{"compound": "monoclinic zirconium(IV) oxide", "system": "C_O-Si_Zr associate, charge +1, spin 1/2, on the O site with 4 Zr at a mean 2.21 Å, about C1 symmetry, nucleus: Si with 3 O at 1.64 to 1.67 Å and 1 C at 1.86 Å, part of the defect, 1.86 Å from the atom with the most spin", "method": "PBEsol on HSE06 geometries", "remark": "this charge is never the stable one; the isotropic part lacks core polarization", "Fermi-contact hyperfine coupling a for silicon-29 [MHz]": 31.7, "²⁹Si anisotropic hyperfine parameter b (with A∥ = a + 2b) [MHz]": -3.43}
{"compound": "amorphous Ga-Zn oxide (Ga:Zn = 2:1)", "system": "O atom (neighbours Ga at 1.83 Å (which has 4 O), Ga at 1.84 Å (5 O), Zn at 2.02 Å (4 O)), defect-free, quenched sample 4, 1 eV broadening, energy scale calibrated to ZnO's measured peak", "method": "r2SCAN with half a core hole", "remark": "such values missed their lab check; a learned potential made the glass", "X-ray absorption onset E_onset at the O K edge (0.25 Mb criterion) [eV]": 532.96, "center of mass of the O K-edge XAS spectrum between 528 and 548 eV [eV]": 539.05, "photon energy of the 1st of 2 absorption maxima at the oxygen K edge [eV]": 537.0, "position of the 2nd of 2 oxygen K-edge absorption peaks [eV]": 547.3}
{"compound": "gallium monoarsenide", "space_group": "F-43m, cubic", "system": "Cu-on-Ga substitution at the As-core perfect 60° dislocation, Burgers vector 1/2⟨110⟩, line along ⟨110⟩, glide plane (111), core structure: glide set, with a 5/7 ring and a single period, one defect per 16.0 Å of line", "method": "dielectric-dependent r2SCAN hybrid on r2SCAN geometries", "remark": "the same calculation in r2SCAN missed its lab check in Si", "binding energy to the dislocation (positive = attractive) for a mid-gap Fermi level, charge state 0 at the core and -2 in the bulk [eV]": 0.74}
{"compound": "bare WC(0001), ending in W", "system": "ordered monolayer of the phosphonic acid C18H39O3P (R-PO(OH)2 → RPO3H* + ½ H2, R = octadecyl), 3.9 molecules per nm², 2 per cell", "method": "optB88-vdW on rev-vdW-DF2 geometries", "remark": "not checked against measurements; noisy by about 0.05 eV", "substrate workfunction (WF) before SAM deposition [eV]": 5.10}
{"compound": "bond-breaking step MoOCl4* → MoCl4* + O* on hydrogen-precovered molybdenum (110), 5.3 H nm⁻²", "system": "1.12 nm² cell", "method": "RPBE//rev-vdW-DF2", "remark": "the saddle has no imaginary mode on a rigid slab; any barrier to entering the layer is left out; the top lies below the separated reactants or products", "TS energy vs. gas-phase reactant [eV]": -3.63}
{"compound": "amorphous Ga-Zn oxide (Ga:Zn = 1:5)", "system": "O atom (bonded to 1 Ga and 3 Zn at 1.84 to 2.15 Å), defect-free, quenched sample 4", "method": "DFT-r2SCAN", "remark": "such values missed their lab check; a learned potential made the glass", "¹⁷O quadrupole coupling constant (C_Q) [MHz]": -2.71, "quadrupolar asymmetry parameter η_Q": 0.64}
{"compound": "monoclinic HfO2", "space_group": "P21/c", "system": "Al on Hf's site next to a vacancy of O, on the O site with 3 Hf neighbours at a mean 2.08 Å, net spin 1 μB at charge 0 and 0 μB at charge -1, in a metastable form at charge -1", "method": "HISS", "remark": "the host also self-traps holes; such values missed their lab check", "emission linewidth at 0 K for hole capture by the -1 charge state [eV]": 0.51}
{"compound": "wz-GaN:Zn,Hf with 16.7% Zn and 16.7% Hf as percentages of all cation sites", "system": "(0001) film at 0% biaxial strain, one quasi-random Ga32Zn8Hf8N48 cell, lowest unconstrained path found for polarization reversal in 48 formula units", "method": "r2SCAN+rVV10", "transition-state volume per cation [Å3]": 24.34, "c/a at the transition state": 1.624, "theoretical energy band gap (at the transition state) [eV]": 1.70}